Simulation summary

an O vacancy with added 2 H near the interface of amorphous Al2O3 on bixbyite In2O3(001), 0.0 Å into the bixbyite In2O3 from interface 1 | r²SCAN (remark: one site in one model; the passivant doesn't stay bonded at the defect; a nearby site is lower; a lower state of another sort isn't counted; its depth differs with its charge; the same calculation in HSE06 missed its lab check) | charge-transition level (+4/+2) above the valence band edge of bixbyite In2O3 0.57 eV